Within DFT-HSE06, In<sub>7</sub>PbO<sub>12</sub> (space group P-1, no. 2) (far configuration) (remark: doubtful: it includes the strain energy of another functional's geometry) is found to have a pairwise interaction energy ΔE<sub>int</sub> (positive = repulsive) of -0.856 eV.
RuNi<sub>3</sub>InSi<sub>7</sub> (space group Amm2, no. 38) (dopant pair: middle) was studied in DFT-HSE06 (remark: doubtful: it includes the strain energy of another functional's geometry), where its pairwise interaction energy ΔE<sub>int</sub> (positive = repulsive) equals -0.053 eV.
Within DFT-HSE06, ZrSn<sub>3</sub>S<sub>5</sub>BrTe<sub>2</sub> (space group P1, no. 1) (dopant pair: middle) (remark: doubtful: it includes the strain energy of another functional's geometry) is found to have a pairwise interaction energy ΔE<sub>int</sub> (positive = repulsive) of -0.336 eV.
Within DFT-r2SCAN, ordered Mg<sub>1.75</sub>Cd<sub>0.25</sub>GeO<sub>4</sub> (space group Cmm2, no. 35) (small pair separation) is found to have a pairwise interaction energy ΔE<sub>int</sub> (positive = repulsive) of -0.095 eV.
Ir6Te15Se (space group P1) (middle pair) was studied in PET-MAD-S 1.6 (machine-learned potential), where its pairwise interaction energy ΔE<sub>int</sub> (positive = repulsive) equals -0.264 eV.
Within r2SCAN+SOC, WSi<sub>7</sub>GeC<sub>7</sub> (space group Cm, no. 8) (dopant pair: middle) (remark: doubtful: it includes the strain energy of another functional's geometry) is found to have a pairwise interaction energy ΔE<sub>int</sub> (positive = repulsive) of -1.307 eV.
Within DFT-HSE06, AlPd<sub>11</sub>Sn<sub>4</sub> (space group Amm2, no. 38) (small pair separation) (remark: doubtful: it includes the strain energy of another functional's geometry) is found to have a pairwise interaction energy ΔE<sub>int</sub> (positive = repulsive) of 0.690 eV.
Pb4Hf2Ti2SeO11 (space group P1) (close pair) was studied in DFT-HSE06 (remark: doubtful: two programs disagree under PBEsol), where its pairwise interaction energy ΔE<sub>int</sub> (positive = repulsive) equals -0.953 eV.